Computed values

With r2SCAN, we obtain for PdSb$_{2}$ (C2/c, No. 15) (-3.6% (001) biaxial strain) a theoretical band gap of 0.24 eV. When unstrained PdSb2 (Pa-3) is measured, the band gap is 0 eV (a metal, no gap).
With r2SCAN+rVV10, we obtain for AlB$_{3}$N$_{2}$P$_{2}$ (Pmm2, No. 25) a theoretical band gap of 0.75 eV.
Calculations on LiCuBr$_{2}$ (P4/mmm, No. 123) with rSCAN yield a theoretical band gap of 0.66 eV.
With mBJ, we obtain for TiGeO$_{4}$ (P$\bar{4}$m2, No. 115) (at p = 2 GPa) a theoretical band gap of 3.72 eV.
With HSE06@PBE, we obtain for ordered W$_{0.25}$Mo$_{0.75}$S$_{2}$ (Pmm2, No. 25) a theoretical band gap of 1.26 eV.
With HSE06, we obtain for tetragonal ordered PbSe0.25S0.25Te0.5 (P4/mmm, No. 123) a theoretical band gap of 0.45 eV.
Calculations on Li3Pb (Fm-3m) (on the lattice of Li3Au) with revTPSS yield a theoretical band gap of 0.00 eV.
Calculations on diamond (C) with B3LYP yield a theoretical band gap of 6.44 eV. In the lab, it shows a band gap of 5.5 eV (diamond, 300 K).
With r2SCAN, we obtain for Co4HfZrSi4 (Cmmm) (+1.5% uniaxial strain along [010]) a theoretical band gap of 0.00 eV.
Calculations on AuIn (Fm$\bar{3}$m, No. 225) with PBE+D3 yield a theoretical band gap of 0.00 eV. In experiments on AuIn (phase not stated), the band gap is 0 eV (a metal, no gap).
With PBEsol, we obtain for ordered Hf$_{0.5}$Zr$_{0.5}$O$_{2}$ (Pc, No. 7) (-2.4% (001) biaxial strain, out-of-plane dimension fixed) a theoretical band gap of 4.15 eV.
Calculations on Zr4CdGeC2 (P-6m2) (on the lattice of Zr4ZnGeC2) with r2SCAN+rVV10 yield a theoretical band gap of 0.00 eV.